Simulation summary

Mg2GeSe4 (Pnma, no. 62); DFT (r2SCAN); calculated density 4.32 g/cm^3; energy relative to the most stable decomposition products -15 meV per atom; E_coh per atom 3.48 eV atom⁻¹
ScNi (Pm-3m); DFT (r2SCAN); calculated density 5.53 g/cm^3; energy relative to the most stable decomposition products -47 meV per atom; E_coh per atom 4.79 eV atom⁻¹; density of states at the Fermi energy 0.65 per eV per atom